Simulation summary

adsorbed N2O on bare Cu(111), molecularly adsorbed at 1.14 per nm² by r²SCAN+rVV10 (remark: at best metastable, as a reacted form is lower in r2SCAN+rVV10) => shortest nonbonded distance from adsorbate O to surface Cu 3.03 Å, largest change in N-O bond length on adsorption 0.002 Å, largest change in N-N bond length on adsorption 0.001 Å